DFT results

Mg-doped polar orthorhombic Hf₀.₅Zr₀.₅O₂ (Pca2₁) with Mg on 3.12% of cation sites and charge-compensating vacancies on 1.56% of O sites ((001)-oriented film at -1% biaxial strain, single Zr₁₆Hf₁₅MgO₆₃ special quasirandom structure) was studied in r²SCAN+rVV10, where its average Born effective charge of Mg equals 2.26 e, its average Born effective charge of Hf equals 5.21 e, its average Born effective charge of Zr equals 5.31 e and its average Born effective charge of O equals -2.62 e. Within r²SCAN+rVV10, Mg-doped polar orthorhombic Hf₀.₅Zr₀.₅O₂ (Pca2₁) with Mg on 6.25% of cation sites and charge-compensating vacancies on 3.12% of O sites ((111)-oriented film at +2% biaxial strain, single Hf₁₅Zr₁₅Mg₂O₆₂ special quasirandom structure) is found to have an average Born effective charge of Mg of 2.27 e, an average Born effective charge of Hf of 5.17 e, an average Born effective charge of Zr of 5.28 e and an average Born effective charge of O of -2.60 e.